Computed values

We ran r2SCAN+rVV10 on C₆H₁₄N₄ (C2/c) and found that its average on-site harmonic force constant for carbon is 855 N/m, its average on-site harmonic force constant for hydrogen is 224 N/m and its average on-site harmonic force constant for nitrogen is 657 N/m.
We ran r2SCAN on CaPtIn2 (Cmcm) and found that its average on-site harmonic force constant for calcium is 60 N/m, its average on-site harmonic force constant for platinum is 110 N/m and its average on-site harmonic force constant for indium is 94 N/m.
When CdOHCl (P6₃mc) is calculated with r2SCAN+rVV10, the average on-site harmonic force constant for cadmium is 122 N/m, the average on-site harmonic force constant for oxygen is 370 N/m, the average on-site harmonic force constant for hydrogen is 277 N/m and the average on-site harmonic force constant for chlorine is 61 N/m.
When MgRa₂Cl₆ (P2₁/c) is calculated with r2SCAN+rVV10, the average on-site harmonic force constant for radium is 55 N/m, the average on-site harmonic force constant for magnesium is 116 N/m and the average on-site harmonic force constant for chlorine is 60 N/m.
We ran r2SCAN+rVV10 on alpha-N (Pa-3) and found that its average on-site harmonic force constant for nitrogen is 804 N/m.
We ran r2SCAN+rVV10 on MgCd4S5 (I-4) and found that its average on-site harmonic force constant for magnesium is 114 N/m, its average on-site harmonic force constant for cadmium is 99 N/m and its average on-site harmonic force constant for sulfur is 129 N/m.
We ran r2SCAN+rVV10 on In₂SiSeS₂ (P-1) and found that its average on-site harmonic force constant for indium is 27 N/m, its average on-site harmonic force constant for silicon is 281 N/m, its average on-site harmonic force constant for selenium is 98 N/m and its average on-site harmonic force constant for sulfur is 141 N/m.
We ran r2SCAN on AlRuCoTi (F-43m) and found that its average on-site harmonic force constant for titanium is 214 N/m, its average on-site harmonic force constant for cobalt is 174 N/m, its average on-site harmonic force constant for ruthenium is 269 N/m and its average on-site harmonic force constant for aluminum is 175 N/m.
When AgNd₃SiS₇ (P6₃) is calculated with r2SCAN, the average on-site harmonic force constant for silver is 108 N/m, the average on-site harmonic force constant for neodymium is 111 N/m, the average on-site harmonic force constant for silicon is 304 N/m and the average on-site harmonic force constant for sulfur is 130 N/m.
When NbTaO₂N₂ (C2/m) is calculated with r2SCAN, the average on-site harmonic force constant for tantalum is 426 N/m, the average on-site harmonic force constant for niobium is 425 N/m, the average on-site harmonic force constant for oxygen is 212 N/m and the average on-site harmonic force constant for nitrogen is 280 N/m.
We ran r2SCAN+rVV10 on Al₃AsTe₃ (Cm) and found that its average on-site harmonic force constant for aluminum is 140 N/m, its average on-site harmonic force constant for arsenic is 158 N/m and its average on-site harmonic force constant for tellurium is 114 N/m.
When CrPSe₄ (C2/m) is calculated with r2SCAN+rVV10, the average on-site harmonic force constant for chromium is 172 N/m, the average on-site harmonic force constant for phosphorus is 269 N/m and the average on-site harmonic force constant for selenium is 132 N/m.
When IrPS (P2₁3) is calculated with r2SCAN, the average on-site harmonic force constant for iridium is 368 N/m, the average on-site harmonic force constant for phosphorus is 300 N/m and the average on-site harmonic force constant for sulfur is 255 N/m.
We ran r2SCAN on double perovskite WMgSr₂O₆ (I4/m) and found that its average on-site harmonic force constant for strontium is 100 N/m, its average on-site harmonic force constant for magnesium is 182 N/m, its average on-site harmonic force constant for tungsten is 655 N/m and its average on-site harmonic force constant for oxygen is 212 N/m.
When CaGeSeO₆ (P-31c) is calculated with r2SCAN, the average on-site harmonic force constant for calcium is 116 N/m, the average on-site harmonic force constant for germanium is 469 N/m, the average on-site harmonic force constant for selenium is 707 N/m and the average on-site harmonic force constant for oxygen is 271 N/m.
When MnS₂O₄As₂F₁₂ (Fdd2) is calculated with r2SCAN+U, the average on-site harmonic force constant for manganese is 136 N/m, the average on-site harmonic force constant for arsenic is 829 N/m, the average on-site harmonic force constant for sulfur is 715 N/m, the average on-site harmonic force constant for oxygen is 366 N/m and the average on-site harmonic force constant for fluorine is 184 N/m.
We ran r2SCAN on FeSi-type CrSi and found that its average on-site harmonic force constant for chromium is 222 N/m and its average on-site harmonic force constant for silicon is 165 N/m.
We ran r2SCAN on SnTi₂CaO₆ (Amm2) and found that its average on-site harmonic force constant for calcium is 103 N/m, its average on-site harmonic force constant for titanium is 436 N/m, its average on-site harmonic force constant for tin is 163 N/m and its average on-site harmonic force constant for oxygen is 196 N/m.
We ran r2SCAN+U on double perovskite WCoBa₂O₆ and found that its average on-site harmonic force constant for barium is 114 N/m, its average on-site harmonic force constant for cobalt is 139 N/m, its average on-site harmonic force constant for tungsten is 601 N/m and its average on-site harmonic force constant for oxygen is 187 N/m.
When gamma′-V₂O₅ (Pnma) is calculated with r2SCAN, the average on-site harmonic force constant for vanadium is 652 N/m and the average on-site harmonic force constant for oxygen is 254 N/m.
We ran r2SCAN on BaCu4TiO(PO4)4 (P4212) and found that its average on-site harmonic force constant for barium is 79 N/m, its average on-site harmonic force constant for copper is 229 N/m, its average on-site harmonic force constant for titanium is 491 N/m, its average on-site harmonic force constant for phosphorus is 968 N/m and its average on-site harmonic force constant for oxygen is 339 N/m.
When RbSm3F10 (Fm-3m) is calculated with r2SCAN, the average on-site harmonic force constant for rubidium is 33 N/m, the average on-site harmonic force constant for samarium is 279 N/m and the average on-site harmonic force constant for fluorine is 97 N/m.
We ran r2SCAN on Ga₅Co₄Mn (P4/mmm) and found that its average on-site harmonic force constant for manganese is 115 N/m, its average on-site harmonic force constant for cobalt is 140 N/m and its average on-site harmonic force constant for gallium is 153 N/m.
We ran r2SCAN on tetragonal scheelite VBiO₄ (I4₁/a) and found that its average on-site harmonic force constant for bismuth is 120 N/m, its average on-site harmonic force constant for vanadium is 697 N/m and its average on-site harmonic force constant for oxygen is 199 N/m.